First-principles data

B4P2AsSb [P3m1] was studied in r²SCAN, where its calculated smallest direct gap equals 1.213 eV. K4CuAgSbBi [Cm, #8] (uniaxial strain ∥ [001]: +1.5%, transverse dimensions constant) was studied in ωB97X, where its calculated smallest direct gap equals 5.571 eV. Within r²SCANh, Hg4ZnMgSe6 [Cm, #8] is found to have a calculated smallest direct gap of 0.751 eV. Within GGA-PBEsol, TiO2(B) [C2/m, #12] is found to have a calculated smallest direct gap of 2.959 eV. Measurements on TiO2 (anatase, I41/amd) find a smallest direct gap of 3.5 eV. Na6Si2O7 [P2/c, #13] (same cell size and shape as Ag6Si2O7) was studied in evGW0@r²SCAN, where its calculated smallest direct gap equals 6.331 eV. C8H8O2Te2 [P-1, #2] was studied in HSE06+D3, where its calculated smallest direct gap equals 1.281 eV. Anh-B (Mg14Si5O24) ((001) plane strained biaxially by -1%) was studied in HSE, where its calculated smallest direct gap equals 6.925 eV, its strain-induced change in total energy equals 2.155 meV per atom and its average in-plane normal stress (+ tensile, − compressive) equals -3.597 GPa. Pb3MgS4 [C2/m, #12] ((001) plane strained biaxially by +2%) was studied in TPSSh, where its calculated smallest direct gap equals 1.809 eV.